Formula & Space group & Case & Theory & Remark & Core-level Te 3d binding-energy shift (relative to Te on As's site at charge +1) [eV] \\
\hline
CuAu-I ordered InGaAs2 & P-4m2 & Te on As's site next to a vacancy of As, In and Ga in alternate (001) planes (the real alloy is mostly random), charge 0, atom: Te with 2 Ga at 2.70 Å and 2 In at 2.81 to 3.43 Å, part of the defect & HSE06 ΔSCF on r2SCAN geometries & such values missed their lab check, which had only other elements; one k-point can split like atoms by about 0.3 eV & -0.58 \\